Calculated properties

[DD-PBE0 on HSE06 geometries] monoclinic HfO2 in P21/c, N on O's site next to Nb on Hf's site, charge +1, spin 1/2, on the O site with 3 Hf at a mean 2.08 Å, about C1 symmetry, nucleus: Nb with 6 O at 1.92 to 2.20 Å and 1 N at 2.01 Å, part of the defect, 2.01 Å from the atom with the most spin (remark: this charge is never the stable one): net spin within the atom's Voronoi cell = -0.021 electrons
[r2SCAN on HSE06 geometries] 4H-SiC in P63mc, B on C's site next to Mg on Si's site, 4H polytype, charge 0, spin 1/2, on the hexagonal site of Si and the quasi-cubic site of C, about C1 symmetry, nucleus: Si with 4 C at 1.86 to 1.89 Å, 1.86 Å from the atom with the most spin, the higher in isotropic coupling's size of 2 such (remark: this charge is never the stable one): net spin within the atom's Voronoi cell = 0.002 electrons